Calculated properties

| formula | system | theory | remark | log10 of the equilibrium fractional coverage by the intact molecule, ignoring reactions (250 °C) |
|---|---|---|---|---|
| bare TiN(100) surface | bis(ethylcyclopentadienyl)ruthenium adsorbed on a full inhibitor layer of 2,2,6,6-tetramethyl-3,5-heptanedione (enol) (bound by Hthd → C11H19O2* + ½ H2; 1.7 per nm²), 1.78 nm² cell, gas at 10 Pa | transition-state theory on r2SCAN+rVV10 | not checked against measurements; its electronic state is in doubt; with estimated vibrations | -8.3 |